Calculated properties

Formula; Symmetry; Functional; B_0 [GPa]
TiRuAl2; F-43m; DFT-HSE06; 181
Cs2Ag2ThS4; C2/m, #12; PET-OMat-S (machine-learned potential); 33
MgCdZn2S4; I-42m, #121; MACE-MPA-0+D3(BJ) (machine-learned potential); 69
NaKCd2As2; P4mm; PET-OMAD-S (machine-learned potential); 28
Mg3Al3Sb3SO2; Cm, #8; DFT-PBEsol; 54
LaNi2PO; Cmcm; DFT-PBEsol; 162
CsNaO2Cl; Cm, #8; DFT-PBEsol; 20
ordered Ga0.8Al0.2P; I-4, #82; GFN1-xTB (tight binding); 69
K2NbAsO6; Fm-3m, #225; PET-OMAD-S (machine-learned potential); 176
Mg3Cu2ZnSi2; P3m1, #156; DFT-PBEsol; 54
Rb3InP2; Ibam, #72; DFT-PBEsol; 18
Ca8SeSTe6; Pmm2; PET-MAD-S 1.6 (machine-learned potential); 33
PtGe3Se4Te4; Cm, #8; rVV10; 32
ZrNb3O6; R-3, #148; SevenNet-0 (machine-learned potential); 121
Be4IrIn; F-43m, #216; PET-OMAD-S (machine-learned potential); 161
Ti2Ir3Al; P4/mmm, #123; DFT-PBEsol; 248
In5Ga2As3Sb4; R3m; PET-MAD-S 1.6 (machine-learned potential); 48
Sc3H2FBr3I3; Cm, #8; SevenNet-l3i5+D3(BJ) (machine-learned potential); 28
Cr4In; I4/m; DFT-PBEsol; 214
ZnNi2Cu3; P6/mmm; HSE12s; 120
ZrPd3B; Pm-3m, #221; GAM; 167
Ni3InSn2; P6/mmm, #191; PET-OMat-S (machine-learned potential); 113
LiLu2O3H; Immm, #71; DFT-r2SCAN; 167
InGeO3; P-31m, #162; rVV10; 97
ordered In0.25Ga0.75Sb; P3m1, #156; DFT-PBEsol; 48
ZrTa2TiB4; Pmm2, #25; DFT-PBEsol; 246
RuRhPt2; P4/mmm; DFT-PBEsol; 306
Mo2TaNbC4; Pmm2, #25; DFT-PBEsol; 344
Ga3AlAs2Sb2; P3m1, #156; DFT-PBEsol; 59
ordered Mg0.5Zn0.5Se; R-3m, #166; DFT-PBEsol; 73
NaScCu2Cl6; R-3, #148; HSEsol+SOC; 25
HfSeH2; R3m; DFT-r2SCAN; 116